[r2SCAN] Ca4Ga6O14 (R3m): stabilisation energy of the self-trapped hole relative to the delocalised hole = 1.59 eV, hole polaron level above the VBM = 3.12 eV, O-site self-trapped hole (STH) level above the valence band edge = 3.12 eV
[r2SCAN+rVV10] Ga2S3 (Cmc2_1): stabilisation energy of the self-trapped hole relative to the delocalised hole = 0.19 eV, hole polaron level above the VBM = 0.56 eV